Pt2Ge3(410) surface (Pnma) by RPBE (remark: on (410), next to Ge) → ΔE‡(O2* dissociation, RPBE) 0.06 eV
Pd8Sn(301) surface (I4/mmm) by RPBE (remark: on (301), next to Pd) → ΔE‡(O2* dissociation, RPBE) 0.696 eV, Ea(O2(g) dissociative adsorption, RPBE) 0.45 eV, E_ads(dissociated O2, adjacent fragments, RPBE) -1.61 eV, RPBE transition-state energy for O2 dissociation 0.45 eV